Co3Al2Fe [P-3m1] by PBEsol -> formation enthalpy -0.42 eV atom⁻¹
Al2Cu(001) surface [C2/m], 13.5 Å thick layer by r2SCAN+rVV10 -> theoretical bandgap 0.00 eV [expt.: bulk Al2Cu (Al2Cu type, I4/mcm): band gap = 0 eV (a metal, no gap)]
LiCu2VS4 [P-42m] by BLYP (remark: doubtful: the cell and its end members may not have kept one structure) -> energy relative to the composition-weighted average of Cu3VS4 and Li3VS4 in their P-43m forms -6.149 meV/atom
SiC [C2/m] by r2SCAN+D4 -> theoretical widest DOS gap near the Fermi level E_F 0.543 eV, theoretical energy of the lowest unoccupied state relative to the highest occupied state 0.543 eV [expt.: SiC (6H, P63mc): band gap = 3.0 eV (300 K, indirect)]
HfZrSe2Te2 [P2/m], isolated sheet, thickness of 2 layers by r2SCAN -> density of states within about 0.2 eV of the Fermi energy 0.091 states/eV per atom
InGaNAs [R3m], neutral As-on-Ga antisite (AsGa), supercell size: 28 atoms, reference: pure elements by MACE-MPA-0 (machine-learned potential) -> energy of formation 1.49 eV
AlB2-type CrB2(11-20) surface, 5.9 Å thick layer by PBEsol -> avg. NN distance r_NN 1.863 angstrom, slab thickness d between the centres of the outermost atoms 4.571 angstrom, minimum interatomic distance 1.673 angstrom
TaW [Cmme] by r2SCAN -> average volume per atom 16.9 A^3/atom
Sc2GaPO7 [Cm] by PBEsol -> hole eff. mass (directional harmonic avg.) 2.671 mₑ
WGe2(101) surface [I4/mmm], 9.3 Å thick layer by PBE -> density of states within about 0.2 eV of the Fermi energy 0.419 states/eV per atom
B1 CdO(110) surface, 6.7 Å thick layer by PBEsol -> WF 5.03 eV
Sc2Ti2O7 [C2/m], Mg substituting for Sc, 16.7% Mg by r2SCAN -> net μ_spin per cell 0.999 μB, max. atomic spin moment m_s 0.140 μB
BiSbTe3, neutral Bi-on-Sb antisite (BiSb) in a sheet, 20-atom host supercell by HSE06@PBE -> VBM depth below vacuum 5.45 eV
HfPtSi2 [Pmc21] by PBE -> density of states within about 0.2 eV of the Fermi energy 0.469 states/eV per atom
BaCdSbF(100) surface [P4/nmm], 9.3 Å thick layer by PBE+D3(BJ) (remark: doubtful: it includes the strain energy of another functional's geometry) -> E_surf 0.68 J/m2
Nb4ZnAg2Al6Si3 [Pmm2] by PET-OMat-S (machine-learned potential) (remark: doubtful: the cell and its end members may not have kept one structure) -> energy relative to the composition-weighted average of Nb4Zn3Al6Si3 and Nb4Ag3Al6Si3 in their Pmm2 forms -19.54 meV/atom
Ga4C3(11-20) surface [R-3m], 8.4 Å thick layer by PBEsol -> electron affinity χ 4.19 eV
zincblende GaP(110) surface, 9.7 Å thick layer by PBE -> E_surf 0.75 J/m2 [expt.: surface energy = 1.9 J/m² (zinc-blende, (110) face)]
Bi4Sb4Se6TeS5 [Pm] by PET-MAD-S 1.6+D3(BJ) (machine-learned potential) -> bulk modulus 36 GPa
Ti2GaAl [Pmmm] by r2SCAN -> density of states within about 0.2 eV of the Fermi energy 0.711 states/eV per atom
PbGeCSi [R3m], substitutional N on the C site (NC), 25% N-doped by PBE -> density of states within about 0.4 eV of the Fermi energy 0.166 states/eV per atom
RuNiGe2 [P21] by PBEsol -> minimum interatomic distance 2.411 angstrom
GeSb2Se4(11-20) surface [R-3m], 3.9 Å thick layer by r2SCAN -> electron affinity χ 3.96 eV
Hg5Se2Te3(11-20) surface [R3m], 6.8 Å thick layer by PBEsol -> E_surf 0.19 J/m2